Simulation summary

When SiO2 (P41212) is measured, the formation enthalpy is -909.5 kJ/mol (α-cristobalite, 298 K). low cristobalite (SiO2) was studied in revPBE+D3(BJ) (remark: doubtful: it includes the strain energy of another functional's geometry), where its formation energy from the elements equals -2.7 eV per atom.